Simulation summary

RPBE predicts that B_i at the Σ5 (210)[001] STGB in fcc Cu (B boundary coverage Γ = 1/(0.14 nm²), extension normal to the boundary at 0 K with the in-plane lattice clamped, bicrystal with 30 sites, least width 3.6 Å and 12 Å between adjacent boundaries) (remark: not checked against measurements) has a gain in theoretical tensile strength over the clean boundary (negative if weakened) of 10.8 %.